First-principles data

Crystal & Symmetry & Method & Electric field gradient V$_{zz}$ at B [×10²¹ V/m²] & B-site field-gradient asymmetry parameter & B quadrupolar coupling magnitude [MHz] & Highest zero-field quadrupole resonance frequency of the B nuclei [MHz] \\
\hline
YRu$_{2}$B$_{2}$ & I4/mmm, #139 & r2SCAN & 1.73 & 0.00 & 1.70 & 0.851 \\